Calculated properties

According to r2SCAN, Zr on W's site in amorphous W39Si23N38 (mean over sites) (remark: not checked against measurements; a learned potential made the glass; some hops don't start from their lowest state; sites were chosen for an easy hop of the host's atom) has a binding energy with an adjacent tungsten vacancy, positive when binding is favorable of -0.06 eV, a jump barrier into an adjacent tungsten vacancy of 0.83 eV and a vacancy-hop activation energy relative to W self-diffusion (migration barrier difference minus binding energy) of -0.57 eV.